{"compound": "interstitial H near SiO2 on polar Al0.25Ga0.75N faces", "system": "2.6 Å into the Al0.25Ga0.75N from interface 2, the N face, (000-1), of Al0.25Ga0.75N against SiO2, bonded to 1 N at charge +1, bonded to 3 Al at charge -1", "method": "hybrid DFT (HSE06)", "remark": "one site in one model", "net spin polarization N↑ − N↓ in charge state +1 [Bohr magnetons]": 0.00, "closest-neighbor bond length of the H atom, to N, charge state +1 [Å]": 1.013, "net atomic charge on the H atom from IAO population analysis, charge state +1 [e]": 0.25}
{"compound": "a P vacancy near the interface of pseudomorphic In0.5Ga0.5P on GaAs(001)", "system": "0.7 Å into the In0.5Ga0.5P from interface 1, at a site bonded to 3 Ga + 1 In", "method": "hybrid DFT (HSE06)", "remark": "one site in one model", "net spin polarization N↑ − N↓ in charge state +1 [Bohr magnetons]": 0.00, "shortest Ga-In distance across the vacancy in charge state +1 [Å]": 2.99}
{"compound": "•N≡Ga3 dangling bond with an added F, near the interface of Si3N4 on polar-face GaN", "system": "1.0 Å into the GaN from interface 2, the N face, (000-1), of GaN against Si3N4", "method": "hybrid DFT (HSE06)", "remark": "one site in one model; the passivant doesn't stay bonded at the defect; the defect moves or rebonds away from this site; its depth differs with its charge", "net spin polarization N↑ − N↓ in charge state -2 [Bohr magnetons]": 0.00, "closest-neighbor bond length of the F atom, to Si, charge state -2 [Å]": 1.632, "net atomic charge on the F atom from IAO population analysis, charge state -2 [e]": -0.54}
{"compound": "added N atom at a regular Si-Si bond near the SiO2/Si(001) interface", "system": "0.2 Å into the amorphous SiO2 from interface 2", "method": "hybrid DFT (HSE06)", "remark": "one site in one model", "net spin polarization N↑ − N↓ in charge state 0 [Bohr magnetons]": 1, "closest-neighbor bond length of the N atom, to Si, charge state 0 [Å]": 1.711, "net atomic charge on the N atom from IAO population analysis, charge state 0 [e]": -1.10, "peak single-atom spin from Hirshfeld population analysis, on Si, in the 0 charge state [Bohr magnetons]": 0.33}
{"compound": "Ga vacancy near the HfO2/GaAs(110) interface", "system": "7.1 Å into the GaAs from interface 2, the lower (110) face of GaAs against HfO2, at a site bonded to 4 As", "method": "hybrid DFT (HSE06)", "remark": "one site in one model; the defect moves or rebonds away from this site", "net spin polarization N↑ − N↓ in charge state +3 [Bohr magnetons]": 0.00, "d(As–As), shortest across the vacancy in the +3 charge state [Å]": 2.47}
{"compound": "O vacancy near the interface of a HfO2 and SiO2 bilayer on Si(110), HfO2 outermost", "system": "0.8 Å into the amorphous SiO2 from interface 1, the upper (110) face of Si against SiO2, at a site bonded to 2 Si", "method": "hybrid DFT (HSE06)", "remark": "one site in one model", "net spin polarization N↑ − N↓ in charge state +1 [Bohr magnetons]": 1, "d(Si–Si), shortest across the vacancy in the +1 charge state [Å]": 4.27, "peak single-atom spin from Hirshfeld population analysis, on Si, in the +1 charge state [Bohr magnetons]": 0.58}
{"compound": "interstitial O near the interface of amorphous Hf0.5Zr0.5O2 on amorphous SiO2", "system": "4.0 Å into the amorphous Hf0.5Zr0.5O2 from interface 1, bonded to 3 Hf + 1 O at charge +2, bonded to 1 Hf + 1 Si at charge -2", "method": "hybrid DFT (HSE06)", "remark": "one site in one model; the defect moves or rebonds away from this site", "net spin polarization N↑ − N↓ in charge state +2 [Bohr magnetons]": 0.00, "d_min of the O atom (bond to O, q = +2) [Å]": 1.466, "net atomic charge on the O atom from IAO population analysis, charge state +2 [e]": -0.45}
{"compound": "a Ge dangling bond (backed by two Si and one Ge) with added O near the interface of SiO2 on relaxed Si0.5Ge0.5(001)", "system": "0.9 Å into the Si0.5Ge0.5 from interface 1", "method": "hybrid DFT (HSE06)", "remark": "one site in one model; the passivant also bonds to other atoms; its rebonding leaves an atom further out short of a bond", "net spin polarization N↑ − N↓ in charge state -1 [Bohr magnetons]": 0.00, "closest-neighbor bond length of the O atom, to Si, charge state -1 [Å]": 1.635, "net atomic charge on the O atom from IAO population analysis, charge state -1 [e]": -0.85}
{"compound": "Al-vacancy defect near the interface of pseudomorphically strained Al0.5Ga0.5N on GaN(0001)", "system": "3.5 Å into the Al0.5Ga0.5N from interface 2, the N face, (000-1), of GaN against Al0.5Ga0.5N, at a site bonded to 4 N", "method": "hybrid DFT (HSE06)", "remark": "one site in one model", "net spin polarization N↑ − N↓ in charge state -1 [Bohr magnetons]": 2, "d(N–N), shortest across the vacancy in the -1 charge state [Å]": 3.43, "peak single-atom spin from Hirshfeld population analysis, on N, in the -1 charge state [Bohr magnetons]": 0.73}
{"compound": "interstitial O near the interface of amorphous HfO2 on amorphous InGa3Zn2O8", "system": "2.5 Å into the amorphous HfO2 from interface 1, bonded to 2 Hf + 1 O at charge +2, bonded to 3 Hf + 1 Zn at charge -2", "method": "hybrid DFT (HSE06)", "remark": "one site in one model; the defect moves or rebonds away from this site", "net spin polarization N↑ − N↓ in charge state -2 [Bohr magnetons]": 0.00, "closest-neighbor bond length of the O atom, to Zn, charge state -2 [Å]": 1.962, "net atomic charge on the O atom from IAO population analysis, charge state -2 [e]": -0.95}
{"compound": "near-interface V_Si at SiO2/relaxed Si0.25Ge0.75(001)", "system": "0.2 Å into the amorphous SiO2 from interface 1, at a site bonded to 2 O + 2 Si", "method": "hybrid DFT (HSE06)", "remark": "one site in one model", "net spin polarization N↑ − N↓ in charge state 0 [Bohr magnetons]": 0.00, "shortest O-Si distance across the vacancy in charge state 0 [Å]": 1.67}
{"compound": "substitutional Sn on an In site with added F near the amorphous HfO2/amorphous In2O3 interface", "system": "0.3 Å into the amorphous In2O3 from interface 1", "method": "hybrid DFT (HSE06)", "remark": "one site in one model; its depth differs with its charge", "net spin polarization N↑ − N↓ in charge state 0 [Bohr magnetons]": 0.00}
{"compound": "an O vacancy near the interface of HfO2 on GaN(0001)", "system": "3.3 Å into the amorphous HfO2 from interface 1, the Ga face, (0001), of GaN against HfO2, at a site bonded to 4 Hf", "method": "hybrid DFT (HSE06)", "remark": "one site in one model; the defect moves or rebonds away from this site", "net spin polarization N↑ − N↓ in charge state +2 [Bohr magnetons]": 0.00, "d(Hf–Hf), shortest across the vacancy in the +2 charge state [Å]": 3.32}
{"compound": "a Ge vacancy near the interface of HfO2/SiO2 on Si0.75Ge0.25(001) strained to Si", "system": "3.1 Å into the Si0.75Ge0.25 from interface 4, the lower (001) face of Si0.75Ge0.25 against SiO2, at a site bonded to 2 Ge + 2 Si", "method": "hybrid DFT (HSE06)", "remark": "one site in one model", "net spin polarization N↑ − N↓ in charge state +2 [Bohr magnetons]": 0.00, "shortest Si-Ge distance across the vacancy in charge state +2 [Å]": 2.70}
{"compound": "O vacancy close to the Ge(001)/Al2O3 interface", "system": "6.0 Å into the amorphous Al2O3 from interface 2, the lower (001) face of Ge against Al2O3, at a site bonded to 3 Al", "method": "hybrid DFT (HSE06)", "remark": "one site in one model", "net spin polarization N↑ − N↓ in charge state 0 [Bohr magnetons]": 0.00, "d(Al–Al), shortest across the vacancy in the 0 charge state [Å]": 2.83}
{"compound": "Cl interstitial near the Si(001) interface with Si4O5N2", "system": "0.1 Å into the Si from interface 2, bonded to 1 Si at charge +1, bonded to 1 Si at charge -1", "method": "hybrid DFT (HSE06)", "remark": "one site in one model", "net spin polarization N↑ − N↓ in charge state +1 [Bohr magnetons]": 0.00, "closest-neighbor bond length of the Cl atom, to Si, charge state +1 [Å]": 2.062, "net atomic charge on the Cl atom from IAO population analysis, charge state +1 [e]": -0.24}
{"compound": "SiO2/Si0.75Ge0.25(001) strained to Si", "system": "Si dangling bond (backed by two Si and one Ge, a model of the Pb1 centre) with added O near the interface, 1.0 Å into the Si0.75Ge0.25 from interface 1", "method": "hybrid DFT (HSE06)", "remark": "one site in one model; the passivant also bonds to other atoms; its rebonding leaves an atom further out short of a bond; its depth differs with its charge", "net spin polarization N↑ − N↓ in charge state +1 [Bohr magnetons]": 0.00, "closest-neighbor bond length of the O atom, to Si, charge state +1 [Å]": 1.633, "net atomic charge on the O atom from IAO population analysis, charge state +1 [e]": -0.88}
{"compound": "an O vacancy with added F near the interface of amorphous Al2O3 on β-Ga2O3(-201)", "system": "3.1 Å into the amorphous Al2O3 from interface 1", "method": "hybrid DFT (HSE06)", "remark": "one site in one model", "net spin polarization N↑ − N↓ in charge state +1 [Bohr magnetons]": 0.00, "closest-neighbor bond length of the F atom, to Al, charge state +1 [Å]": 1.845, "net atomic charge on the F atom from IAO population analysis, charge state +1 [e]": -0.51}
{"compound": "Si substituting for C near the SiO2/4H-SiC interfaces on the (0001) and (000-1) faces, model 3", "system": "6.4 Å into the 4H-SiC from interface 1, the Si face, (0001), of 4H-SiC against SiO2, at a site bonded to 4 Si", "method": "hybrid DFT (HSE06)", "remark": "one site in one model", "net spin polarization N↑ − N↓ in charge state 0 [Bohr magnetons]": 0.00, "d_min of the Si atom (bond to Si, q = 0) [Å]": 2.152, "net atomic charge on the Si atom from IAO population analysis, charge state 0 [e]": -0.28}
{"compound": "an N vacancy with added 2 H near the interface of Al2O3 on Al0.25Ga0.75N(0001)", "system": "1.5 Å into the Al0.25Ga0.75N from interface 1, the Ga face, (0001), of Al0.25Ga0.75N against Al2O3", "method": "hybrid DFT (HSE06)", "remark": "one site in one model; its depth differs with its charge", "net spin polarization N↑ − N↓ in charge state +3 [Bohr magnetons]": 0.00}
{"compound": "single Cl atom on free-standing 1H-MoS2 (monolayer), O_S substitutional defect on the upper face", "system": "at the transition state for passing through", "method": "HSE06-D3(BJ) on r2SCAN+rVV10 geometries", "remark": "bonds of the sheet break open; new bonds form within the sheet", "net spin magnetic moment μs [Bohr magnetons]": 1, "calculated gap between the highest occupied and lowest unoccupied states at Γ for a sheet supercell of 81 atoms [eV]": 0.75}
{"compound": "F on As's site in free-standing monolayer arsenene (buckled honeycomb)", "method": "hybrid DFT (HSE06)", "remark": "the same atoms are lower as another defect; such sites, shapes and spins missed their lab check", "net spin polarization N_↑ − N_↓ in the +1 charge state [Bohr magnetons]": 1, "nearest-neighbour F–As distance in charge state +1 [Å]": 1.79, "net atomic charge of F from Bader analysis, charge state +1 [e]": -0.74, "net spin polarization N_↑ − N_↓ in the 0 charge state [Bohr magnetons]": 0.0, "nearest-neighbour F–As distance in charge state 0 [Å]": 1.78, "net atomic charge of F from Bader analysis, charge state 0 [e]": -0.73}
{"compound": "added Ni atom in hydrogenated amorphous silicon carbide with 42% H (SiC:H)", "system": "charge 0, mean over cells", "method": "DFT (r2SCAN)", "remark": "the glass is a bond-switching model", "N↑ − N↓ in the initial state of migration [Bohr magnetons]": 0.0, "NN distance of Ni (initial state, IS, of the migration path) [Å]": 1.77, "host strain energy at the start of the migration path [eV]": 1.78}
{"compound": "substitutional C on an O site with added F near the amorphous HfO2/amorphous InGaZnO4 interface", "system": "0.9 Å into the amorphous InGaZnO4 from interface 1", "method": "hybrid DFT (HSE06)", "remark": "one site in one model", "net spin polarization N↑ − N↓ in charge state +5 [Bohr magnetons]": 0.00}
{"compound": "one Se atom on free-standing graphene with a divacancy whose 4 rim atoms are replaced by N", "system": "where it lands", "method": "r2SCAN+rVV10", "remark": "the spin state depends on the k-mesh", "net spin magnetic moment μs [Bohr magnetons]": 0.96}
{"compound": "N_Si–H complex near the Si(001)/Si3N4 interface", "system": "2.1 Å into the Si from interface 1", "method": "hybrid DFT (HSE06)", "remark": "one site in one model", "net spin polarization N↑ − N↓ in charge state 0 [Bohr magnetons]": 0.00}
{"compound": "Zr-site Fe in free-standing 1T-ZrS2 single layer", "method": "hybrid DFT (HSE06)", "remark": "such sites, shapes and spins missed their lab check", "net spin polarization N_↑ − N_↓ in the +2 charge state [Bohr magnetons]": 4, "nearest-neighbour Fe–S distance in charge state +2 [Å]": 2.28, "net atomic charge of Fe from Bader analysis, charge state +2 [e]": 1.31, "net spin polarization N_↑ − N_↓ in the +1 charge state [Bohr magnetons]": 5, "nearest-neighbour Fe–S distance in charge state +1 [Å]": 2.27, "net atomic charge of Fe from Bader analysis, charge state +1 [e]": 1.33}
{"compound": "interstitial H close to the a-SiO2/(010)-oriented β-Ga2O3 interface", "system": "0.0 Å into the β-Ga2O3 from interface 2, bonded to 1 O at charge +1, bonded to 1 Ga at charge -1", "method": "hybrid DFT (HSE06)", "remark": "one site in one model", "net spin polarization N↑ − N↓ in charge state -1 [Bohr magnetons]": 0.00, "closest-neighbor bond length of the H atom, to Ga, charge state -1 [Å]": 1.535, "net atomic charge on the H atom from IAO population analysis, charge state -1 [e]": -0.12}
{"compound": "Ga vacancy in the interface region of an Al2O3 overlayer on Ga-terminated GaAs(001)", "system": "9.0 Å into the GaAs from interface 2, the lower cation-terminated (001) face of GaAs against Al2O3, at a site bonded to 4 As", "method": "hybrid DFT (HSE06)", "remark": "one site in one model", "net spin polarization N↑ − N↓ in charge state -2 [Bohr magnetons]": 1, "d(As–As), shortest across the vacancy in the -2 charge state [Å]": 3.49, "peak single-atom spin from Hirshfeld population analysis, on As, in the -2 charge state [Bohr magnetons]": 0.44}
{"compound": "substitutional carbon on the oxygen site with additional hydrogen in the vicinity of the amorphous Al2O3/bixbyite In2O3(001) interface", "system": "6.2 Å into the bixbyite In2O3 from interface 1", "method": "hybrid DFT (HSE06)", "remark": "one site in one model", "net spin polarization N↑ − N↓ in charge state +3 [Bohr magnetons]": 0.00}
{"compound": "vacancy of Sn beside an adatom of H in free-standing monolayer 1T-SnS2", "method": "hybrid DFT (HSE06)", "remark": "such sites, shapes and spins missed their lab check", "net spin polarization N_↑ − N_↓ in the +2 charge state [Bohr magnetons]": 1, "nearest-neighbour H–S distance in charge state +2 [Å]": 1.35, "elevation of the hydrogen atom above the sheet's outer plane of atoms with charge +2 [Å]": 1.09, "net atomic charge of H from Bader analysis, charge state +2 [e]": 0.05, "net spin polarization N_↑ − N_↓ in the +1 charge state [Bohr magnetons]": 0.0, "nearest-neighbour H–S distance in charge state +1 [Å]": 1.35}
{"compound": "V_Ga near the Si3N4/Al0.25Ga0.75N interface on the polar faces of Al0.25Ga0.75N", "system": "5.8 Å into the Al0.25Ga0.75N from interface 1, the metal face, (0001), of Al0.25Ga0.75N against Si3N4, at a site bonded to 4 N", "method": "hybrid DFT (HSE06)", "remark": "one site in one model", "net spin polarization N↑ − N↓ in charge state -1 [Bohr magnetons]": 2, "d(N–N), shortest across the vacancy in the -1 charge state [Å]": 3.41, "peak single-atom spin from Hirshfeld population analysis, on N, in the -1 charge state [Bohr magnetons]": 0.75}